We ran r²SCAN on HSE06 geometries on a carbon–tungsten defect pair (C_O–W_Hf) in ordered Hf0.5Zr0.5O2 (space group Pc, no. 7) (polar orthorhombic phase, Hf and Zr in alternate (001) planes, charge +1, spin 1/2, on the O site with 2 Hf and 1 Zr at a mean 2.11 Å, about C1 symmetry, nucleus: O with 2 Hf at 2.03 to 2.17 Å and 1 Zr at 2.15 Å, 2.7 Å from the atom with the most spin) (remark: this charge is never the stable one; in a test radical the isotropic part was over 25% off the all-electron value) and found that its isotropic hyperfine parameter a for ¹⁷O is -11.0 MHz and its uniaxial hyperfine constant b of the oxygen-17 nucleus (A∥ = a + 2b) is -4.22 MHz.

When a germanium–sulfur defect pair (Ge_Si–S_O) in low quartz (SiO2) (charge +1, spin 1/2, about C1 symmetry, nucleus: O with 2 Si at 1.62 to 1.63 Å, 3.04 Å from the atom with the most spin) is calculated with DD-PBE0 on HSE06 geometries, the isotropic hyperfine parameter a for ¹⁷O is -12.2 MHz, the uniaxial hyperfine constant b of the oxygen-17 nucleus (A∥ = a + 2b) is -3.66 MHz, the ¹⁷O quadrupolar coupling constant CQ is -5.42 MHz and the spin density integrated over the atom's Voronoi cell is 0.024 electrons.